We ran r2SCAN+rVV10 on a Hf atom (bonded to 4 N, and to O of the surface) of intact adsorbed Hf(NMe2)4 on Ru(0001), with a quarter layer of O in hcp hollows (2×2) (coverage 0.99 per nm²) and found that its minimum Hf–N bond length is 2.04 Å, its distance from Hf to its farthest bonded N neighbor is 2.37 Å, its adsorbate–surface Hf–O bond length is 2.18 Å and its height relative to the topmost heavy atom of the surface before adsorption is 1.6 Å.

When thermal-mode ALD of Mo<sub>3</sub>Si, step 1 Mo(PF<sub>3</sub>)<sub>6</sub>, step 2 Si<sub>3</sub>H<sub>8</sub>, on the Si-terminated Mo<sub>3</sub>Si(110) growth surface (doses: 10 Pa for 2 s then 100 Pa for 10 s, with 5 s purges) is calculated with a mean-field microkinetic model on RPBE//rev-vdW-DF2 (worse than guessing on published processes) (remark: this model missed its lab check; no growth of Mo3Si; that may be false, as this functional puts deposition too far uphill), the net per-cycle Mo growth at 100 °C is 0.00 atoms/nm², the net per-cycle Si growth at 100 °C is 0.00 atoms/nm², the net per-cycle Mo growth at 200 °C is 0.00 atoms/nm², the net per-cycle Si growth at 200 °C is 0.00 atoms/nm², the net per-cycle Mo growth at 300 °C is 0.00 atoms/nm² and the net per-cycle Si growth at 300 °C is 0.00 atoms/nm².

We ran ωB97M-V//ωB97X-D3(BJ) on the gas-phase dissociation Ge(OH)(dmamp)⁺ → Ge(OH)⁺ + dmamp (dmamp: 1-dimethylamino-2-methyl-2-propoxo) (remark: not checked against measurements) and found that its 0 K dissociation energy is 3.69 eV.

We ran DD-PBE0 on HSE06 geometries on substitutional vanadium in elemental silicon-I (charge 0, spin 1/2, about D2d symmetry, nucleus: Si with 4 Si at 2.36 Å, 5.94 Å from the atom with the most spin, mean of 4 alike) (remark: the ground state is unsure; sensitive to the k-mesh; the isotropic part lacks core polarization) and found that its isotropic HFCC of ²⁹Si is 2.20 MHz and its anisotropic ²⁹Si hyperfine constant b (A∥ = a + 2b) is 0.72 MHz.

We ran PBEsol ΔSCF on r2SCAN+rVV10 geometries on an N atom (in C6H18HfN3; bonded to 2 C and Hf, and to Hf of the surface; one of 2 alike) of the adsorbed product of the step Hf(NMe2)4 → Hf(NMe2)3* + NMe2* on bare m-HfO<sub>2</sub>(-111) surface (coverage 0.76 × 10¹⁴ cm⁻²) (remark: its lab check passed, but had no case like this; the product may have lower forms) and found that its N 1s XPS peak position on a binding-energy scale zeroed at the adsorbate-free surface's vacuum level and calibrated with one measured line is 403.43 eV.

When WO(OH)⁻(g) → W(OH)(g) + O⁻(g) is calculated with ωB97M-V//ωB97X-D3(BJ) (remark: not checked against measurements; a ground state's spin is unsure), the 0 K dissociation energy is 7.50 eV.

We ran hybrid DFT (HSE06) on Mg replacing Si next to N replacing O in alpha-quartz silicon(IV) oxide (charge +2, spin 1/2, about C1 symmetry, nucleus: Si with 4 O at 1.59 to 1.70 Å, 2.71 Å from the atom with the most spin) (remark: the isotropic part lacks core polarization) and found that its isotropic HFCC of ²⁹Si is -15.1 MHz and its anisotropic ²⁹Si hyperfine constant b (A∥ = a + 2b) is -1.72 MHz.

When a free-standing 0.43 nm diameter [110] nanowire of W [Im-3m] (4 atoms per repeat, 300 K, current along the wire) is calculated with DFT (r2SCAN) (remark: not checked against measurements), the ballistic conductance G<sub>b</sub> is 3.00 G₀, the Sharvin conductance per unit cross section G<sub>Sh</sub>/A is 1.63 ×10¹⁵ S/m², the ratio of ballistic conductance per cross-sectional area to that of the bulk is 2.06 and the σ/σ<sub>bulk</sub> (same constant τ) is 1.48.

When one impact of a neutral 14.3 eV Xe atom on bare (111) face of Pt (target at 0 K, bombarded at 45° to the normal, line of incidence 1.53 and 1.54 Å from two Pt atoms in the top surface plane, depth zero at the highest host atom, negative on the vacuum side) is calculated with r2SCAN molecular dynamics (remark: one trajectory, not a mean), the projectile nearest-neighbour distance after 86.7 fs is 2.07 Å, the projectile nearest-neighbour distance after 90.3 fs is 2.09 Å, the projectile nearest-neighbour distance after 128.8 fs is 2.39 Å, the projectile nearest-neighbour distance after 184.9 fs is 3.19 Å, the projectile nearest-neighbour distance after 239.8 fs is 4.06 Å and the projectile nearest-neighbour distance after 276.5 fs is 4.77 Å.

We ran DFT (LDA) on a superlattice of alternating (001) layers of perovskite SrTiO<sub>3</sub> and LaAlO<sub>3</sub> (2:2 cation layers per repeat, no external stress) (remark: not checked against measurements) and found that its E<sub>form</sub> from 0.5 perovskite-type SrTiO<sub>3</sub> and 0.5 perovskite-type LaAlO<sub>3</sub> is 34.6 meV per formula unit.

We ran rev-vdW-DF2 on the reaction SiClCH3* → SiCH3* + Cl* on Si-terminated MnP-type RhSi(011) (axes b < a < c) and found that its Si-Cl bond length in the transition state (breaking bond) is 3.25 Å, its magnitude of the imaginary vibrational wavenumber at the saddle point, slab kept rigid is 82 cm^-1, its Bader charge on the adsorbate in the transition state (net) is 0.17 e and its ZPE difference between transition state and initial state is -0.02 eV.

When the gas-phase dissociative ionization e⁻ + CF3OCHF2 → CF3O⁺ (much stretched) + CHF2 + 2 e⁻ (parent molecule: difluoromethyl trifluoromethyl ether) is calculated with ωB97M-V//ωB97X-D3(BJ) (remark: DFT may falsely share the charge between the ion's pieces), the minimum energy thermochemically required for the reaction at 0 K is 17.28 eV.

We ran scalar-relativistic r2SCAN on an isolated pair of neutral Zr and Bi atoms (lowest electronic state found, positive if the Bi end is positive) and found that its μ(R = 0.8 Å) is -4.18 D, its μ(R = 0.9 Å) is -4.17 D, its μ(R = 1 Å) is -4.43 D, its μ(R = 1.1 Å) is -4.63 D, its μ(R = 1.2 Å) is -3.81 D and its μ(R = 1.3 Å) is -1.35 D.

When Mo randomly substituted for Al in cubic RuAl (ruthenium monoaluminide) [Pm-3m, no. 221] (6% of Al sites, equivalent to 2.8 per 100 total lattice sites) is calculated with r2SCAN on PBEsol geometries, the N(E<sub>F</sub>) is 0.71 states/(eV atom).

We ran PBEsol ΔSCF on r2SCAN+rVV10 geometries on a Si atom (in C3H9Si; bonded to 3 C, and to Ta of the surface) of reacted SiMe3(NHSiMe3) (split into C3H10NSi (on Ta) and C3H9Si (on Ta)) on TaN(100) (cubic, clean, distorted) (coverage 0.65 × 10¹⁴ cm⁻²) (remark: not checked against measurements; the thin slab distorts; the surface is metastable, as it has a lower form; the slab is probably too thin, so it may be 0.4 eV off; other products may be lower) and found that its core-level Si 2p3/2 binding-energy shift (relative to Si bonded to N and 3 C in gaseous SiMe3(NHSiMe3), after adding the adsorbate-free surface's work function) is -2.73 eV.

When an O atom (neighbours Zn at 1.87 Å (which has 4 O), In at 2.05 Å (5 O), In at 2.07 Å (6 O); 2.4 Å from the defect) at interstitial H (charge -1; as H on metal; nearest metals Ga at 1.6 Å, Zn at 2.1 Å, In at 2.7 Å, Zn at 3.2 Å and Ga at 3.3 Å) in amorphous indium gallium zinc oxide with an atomic ratio of In:Ga:Zn = 1:3:6 is calculated with DFT (r2SCAN) (remark: such values missed their lab check; a learned potential made the glass; usually not the lowest form at this charge; includes a lasting rearrangement of the glass), the ¹⁷O quadrupole coupling C_Q (eQV_zz/h) is 4.66 MHz and the asymmetry η<sub>Q</sub> of the quadrupole coupling tensor is 0.24.

When the dissociative attachment of a free electron to SiH<sub>2</sub>F<sub>2</sub> (gas phase, products SiH<sub>2</sub>F⁻ and F) is calculated with B2GP-PLYP-D3(BJ)//ωB97X-D3(BJ) (remark: not checked against measurements), the minimum energy thermochemically required for the reaction at 0 K is 5.43 eV.

When the reaction NH2* + BuSH → SBu* + NH3 (BuSH = butanethiol) on amorphous Si<sub>2</sub>N<sub>2</sub>O (1.7 NH<sub>2</sub>/nm², 3.4 OH/nm², 3.4 NH/nm²) (1.18 nm² surface unit cell) is calculated with r2SCAN+rVV10 (remark: not checked against measurements; its edge-sharing tetrahedra may be unusually reactive; one patch of a glass that a learned potential made; the slab has a lower form), the overall reaction energy, separated reactants to separated products is -0.24 eV.

We ran ωB97M-V//ωB97X-D3(BJ) on gaseous Se(NMe2)(OH) (name: (dimethylamido)(hydroxo)selenium) and found that its positive-ion energy change on relaxing from the neutral's geometry is -0.89 eV.

When the Sr + Ba system (two neutral atoms in free space) (lowest state found, referenced to the free atoms) is calculated with scalar-relativistic ωB97M-V (remark: not checked against measurements), the two-body interaction energy at 0.8 Å separation is 625.8 eV, the two-body interaction energy at 0.9 Å separation is 406.6 eV, the two-body interaction energy at 1 Å separation is 276.4 eV, the two-body interaction energy at 1.1 Å separation is 192.7 eV, the two-body interaction energy at 1.2 Å separation is 136.0 eV and the two-body interaction energy at 1.3 Å separation is 97.27 eV.

When an O atom (bonded to H and O) of intact adsorbed H2O2 on NiSi(010) (clean surface, Pnma indexing, b = shortest axis) (coverage 0.89 × 10¹⁴ cm⁻²) is calculated with r2SCAN on r2SCAN+rVV10 geometries (remark: the thin slab distorts; the surface is metastable, as it has a lower form; at best metastable, as a reacted form is lower), the Q<sub>Bader</sub> of O (ground state) is -0.54 e, the q<sub>Bader</sub>(O) with the core hole (hole charge included) is -0.56 e and the extra electrons in the adsorbate's Bader volumes with the core hole relative to the ground state (overestimate of charge transfer) is 1.01.

When solid Co(C5Me5)2 (molecular crystal, space group Cmce, 2 formula units per primitive cell) is calculated with rev-vdW-DF2 (remark: the crystal has an imaginary mode), the ρ is 1.282 g/cm3, the smallest unit cell dimension is 9.950 Å, the median of the three unit-cell edge lengths is 11.382 Å and the maximum lattice parameter, max(a, b, c) is 15.068 Å.

We ran hybrid DFT (HSE06) on an Al vacancy in θ-aluminum(III) oxide [C2/m, no. 12] (charge +2, spin 3/2, on the Al site with 4 O at a mean 1.77 Å, about C1 symmetry, nucleus: O with 3 Al at 1.80 to 1.96 Å, 2.98 Å from the atom with the most spin) (remark: a lower, rearranged state exists; the state is in doubt; the ground state is unsure) and found that its ¹⁷O A-tensor eigenvalue of smallest magnitude is 13.1 MHz, its intermediate-magnitude principal value of the ¹⁷O hyperfine tensor is 13.5 MHz, its oxygen-17 hyperfine interaction tensor eigenvalue farthest from zero is -69.5 MHz and its core spin-polarisation contribution to A<sub>iso</sub>(¹⁷O) is 23.3 MHz.

When the (101) surface of Ni2Si [Pnma] (outer planes as cut: Si/Si/Ni/Ni at depths of 0.0/0.8/1.1/1.4 Å, axes: 5.0 × 3.7 × 7.0 Å) is calculated with r2SCAN+rVV10//rev-vdW-DF2 (remark: not checked against measurements), the surface energy γ (at mid-range chemical potentials) is 2.43 J/m^2.